Calculated properties

MACE-MPA-0 (machine-learned potential) run on Hf3SnSi2Ge2O16 [Pmm2] finished: G_H = 112.3 GPa, polycrystalline Young's modulus (Hill) = 286.5 GPa, frequency of the highest optical mode at Γ in the computed cell = 808.7 1/cm, E_mix (ref. Sn2SiGeO8 and Hf2SiGeO8, both Immm) = 1.194 meV per atom, Voigt-Reuss-Hill Poisson ratio ν_VRH = 0.276, v_L (polycrystal) = 7.092 km s⁻¹
PBE run on rutile TiO2 [P42/mnm], (100) surface, 11.5 Å film finished: calculated direct band gap = 2.006 eV; vs experiment: bulk TiO2 (rutile, P42/mnm): smallest direct gap = 3.2 eV
HSE06 run on SnSi2 [P-3m1], (11-20) surface, 4.1 Å film, hydrogen-capped finished: ionization potential (IP) = 5.53 eV
PBE run on α-germanium(II) selenide finished: calculated bandgap energy = 0.63 eV; vs experiment: band gap = 1.1 eV (orthorhombic distorted rocksalt)
PBEsol run on TiCoSi [Pnma], (100) face, film 9.1 angstroms in thickness finished: ⟨d_NN⟩ = 2.316 Å, film thickness (nucleus to nucleus) = 8.753 Å, shortest interatomic distance d_min = 2.171 Å
PBEsol run on FePTe3, sheet (remark: doubtful) finished: vacuum work function = 4.62 eV
LDA run on PtNiSi2 [Pmn21], (100) face, film 3.5 angstroms in thickness finished: vacuum work function = 4.68 eV
PBEsol run on CoNiSbI [P3m1] finished: enthalpy of formation = 0.00 eV per atom
PBEsol run on CoNiSi4 [P-1], V_Ni⁰, vs. pure elements, 36 atoms/cell finished: defect formation enthalpy ΔH_f = 2.58 eV
MACE-MPA-0 (machine-learned potential) run on Fe3Ni2 [C2/m] finished: lowest zone-centre optic mode frequency (negative when imaginary) = 79.27 1/cm
PET-OMat-S (machine-learned potential) run on RuFe2 [Fmmm] finished: volume per atom = 12.7 Å³ per atom
PET-MAD-S 1.6 (machine-learned potential) run on ZrTiN2 [C2/m], (100) surface, 13.3 Å film finished: surface formation energy = 1.33 J/m^2
PBEsol run on LiIr [P-6m2] finished: electronic DOS in a window of about ±0.4 eV centered on the Fermi energy = 0.585 states/eV per atom
MS2 run on SiC3 [P-4m2] finished: calculated bandgap energy = 1.74 eV
r2SCAN+rVV10 run on platinum disulphide (PtS2) [P-3m1], atomically thin sheet, 2 monolayers finished: ionization potential (IP) = 5.77 eV
MACE-MPA-0 (machine-learned potential) run on Pb2TeS [P4/mmm] finished: volume per atom = 31.8 Å³ per atom
MACE-MPA-0 (machine-learned potential) run on ScV2Ni2N5 [Cmmm] finished: enthalpy of formation = -0.26 eV per atom
HSE06@PBE run on ilmenite-type LiAsO3 [R-3] finished: calculated bandgap energy = 5.59 eV
BLYP run on PdNi5Al6 [C2/m], (001) face, film 18.4 angstroms in thickness (remark: doubtful: it includes the strain energy of another functional's geometry) finished: surface formation energy = 1.05 J/m^2
r²SCAN run on CoCuAl2, slab cut parallel to the (110) plane, approximately 10 Å thick, with Sn on the outermost Al sites finished: electronic DOS in a window of about ±0.2 eV centered on the Fermi energy = 0.525 states/eV per atom
PBE run on MoGeSi [Pmn21] finished: volume per atom = 15.1 Å³ per atom
MS2 run on RuCoSi2, slab cut parallel to the (001) plane, approximately 9 Å thick, with Pt on the outermost Ru sites finished: electronic DOS in a window of about ±0.2 eV centered on the Fermi energy = 0.611 states/eV per atom
PBE+D3(BJ) run on W4S5Te3 [Pm], S_W⁰ (site 2 of 4), 24-atom host supercell (remark: doubtful) finished: total spin magnetic moment of the cell = 0.102 μB, maximum local spin moment = 0.031 μB
PBE run on HfZr [R-3m], (10-10) surface, 3.6 Å film finished: surface formation energy = 1.73 J/m^2
rev-vdW-DF2 run on LiHg3 [P63/mmc], (0001) surface, 7.1 Å film (remark: doubtful: it includes the strain energy of another functional's geometry) finished: surface formation energy = 0.42 J/m^2
PBE+D3 run on AuAgSn2, slab cut parallel to the (10-10) plane, ca. 7 Å thick finished: calculated bandgap energy = 0.00 eV
PBEsol run on Fe2PtPd [Pmmm], (110) face, film 4.3 angstroms in thickness finished: surface formation energy = 1.99 J/m^2
PBE run on Sb4Se3Te3 [C2/m], (010) face, film 8.3 angstroms in thickness finished: electron affinity (EA) = 4.07 eV
PBE run on InBP2 [R3m], (11-20) face, film 7.4 angstroms in thickness finished: ionization potential (IP) = 4.99 eV
PBE run on WRu2IrO8 [Cmmm], V_O⁰ (next to 1 Ir and 2 Ru), vs. pure elements, 24 atoms/cell (remark: doubtful: it includes the strain energy of another functional's geometry) finished: defect formation enthalpy ΔH_f = 3.06 eV
PBEsol run on TiTa2NbAl12 [Pmmm] finished: electronic DOS in a window of about ±0.4 eV centered on the Fermi energy = 0.253 states/eV per atom
PBEsol run on GeSi3 [Fmm2], (100) surface, 11.7 Å film, hydrogen-capped finished: surface energy referenced to the bulk and molecular H2 = 0.245 J/m^2